Computed values

According to AM05, Re substituting for Ta in TaCo2Al in Fm-3m (1 in 8) (remark: doubtful: it includes the strain energy of another functional's geometry) has a substitution energy of 1.60 eV.

According to EV93, Fe6Co5NiPt2 in Amm2 has an electronic density of states near the Fermi level (within about 0.4 eV) of 0.818 states/eV per atom, an electron spin polarization in an energy window around EF of -62.38 % and a maximum local spin moment of 2.826 Bohr magnetons.

According to rMS-RPBEl, a free-standing 2D crystal of ordered GeS0.5Te0.5 (remark: doubtful) has an electron affinity (EA) of 3.32 eV.

At the PBEsol+SOC level, the (001) face of cubic Co4InS8 in #216 (4.8-Å-thick slab) shows an electronic density of states near the Fermi level (within about 0.2 eV) of 0.498 states/eV per atom, a maximum local spin moment of 0.626 Bohr magnetons and a largest orbital moment magnitude on any atom of 0.019 Bohr magnetons.